First-principles data

Q: What does HSE06 hybrid DFT give for interstitial W in zinc-blende ZnS (F-43m)?
A: The minimum W–S interatomic distance in charge state +3 is 2.57 Å, the minimum W–Zn interatomic distance in charge state +2 is 2.55 Å, the minimum W–Zn interatomic distance in charge state +1 is 2.53 Å, the minimum W–Zn interatomic distance in charge state 0 is 2.53 Å and the minimum W–S interatomic distance in charge state -1 is 2.40 Å.